Calculated properties

r2SCAN+SOC gives zinc molybdenum nitride (Zn3MoN4) in Pmn21 (biaxially strained by -3% in the (001) plane, cell otherwise fixed) an energy difference ΔE with respect to the unstrained lattice of 27.03 meV atom⁻¹ and a mean biaxial stress (tension positive) of -12.68 GPa.